tetragonal Sr<sub>2</sub>AuZn<sub>4</sub>Sn<sub>3</sub> [P-4m2]; r2SCAN meta-GGA; ⟨ε<sub>2</sub>^inter⟩ (800–2500 nm): 21
trigonal InAl<sub>2</sub>Ge<sub>2</sub> [P-3m1]; r2SCAN meta-GGA; ⟨ε<sub>2</sub>^inter⟩ (800–2500 nm): 22